Computed values

hydroxylated ZnO (wurtzite) (0001), 5.6 bridging OH/nm^2, reaction O-H* + SiH3(NiPr2) → O-SiH3* + HNiPr2 (first ligand exchange), in-plane supercell area 1.08 nm² by rev-vdW-DF2//r2SCAN+rVV10 (remark: r2SCAN+rVV10 missed its lab check on barriers; a barrierless path may exist; a higher saddle may lie on the way; other bonds change too; the path ends above the lowest product, and the step's own rise may be far lower; the polar slab has an unscreened field) → ΔE‡_overall, largest rise from any state to a subsequent one, desorption step included 1.05 eV
trinickel silicide (space group Pm-3m), P_i migration, pathway passes through substitutional P on the Ni site, with the Ni atom kicked out by PBEsol + harmonic transition-state theory on rescaled r2SCAN geometries and vibrations (remark: not checked against measurements; the small cell strains the interstitial, raising its energy; the small cell strains the saddle, raising its energy; one saddle of the network is mostly a move of host atoms, with an assumed prefactor; one hop wasn't confirmed by a DFT saddle, so a barrier may be higher; most of the impurity would be trapped at vacancies, so a measured diffusivity would be lower) → common logarithm of the diffusion constant in m² s⁻¹ at 100 °C -13.9, common logarithm of the diffusion constant in m² s⁻¹ at 400 °C -11.0, common logarithm of the diffusion constant in m² s⁻¹ at 800 °C -9.6, diffusion activation energy Q (from the slope of the Arrhenius plot at 400 °C) 0.49 eV, log10 of the diffusion pre-exponential factor D0 (m²/s) at 400 °C -7.3